Simulation summary

| Crystal | System | Method | Remark | Result |
|---|---|---|---|---|
| amorphous 3:1:2 indium-gallium-zinc oxide | O atom (neighbours Zn at 2.00 Å (which has 4 O), Zn at 2.05 Å (4 O), In at 2.14 Å (5 O), In at 2.29 Å (4 O); 2.5 Å from the defect) at an O vacancy (charge +1; the missing O was bonded to 3 In and 1 Ga; nearest metals In at 2.0 Å, In at 2.2 Å, In at 2.3 Å, Ga at 2.9 Å and Zn at 3.2 Å) | LAK on r²SCAN geometries | not checked against measurements; a learned potential made the glass; this form is never the stable one in HSE06 | isotropic ¹⁷O hyperfine coupling -86.0 MHz; principal ¹⁷O hyperfine value (smallest in size) -69.0 MHz; principal ¹⁷O hyperfine value (middle in size) -69.0 MHz; principal ¹⁷O hyperfine value (largest in size) -118 MHz |
| gas-phase reaction BiF2 → BiF + F | - | a collision-limit estimate on PBE0-D3(BJ) | not checked against measurements; spin-orbit coupling is treated only roughly | log10 of an upper bound on the high-pressure rate constant in s⁻¹ (200 °C) -23.8; log10 of an upper bound on the high-pressure rate constant in s⁻¹ (300 °C) -16.9; log10 of an upper bound on the high-pressure rate constant in s⁻¹ (400 °C) -12.1 |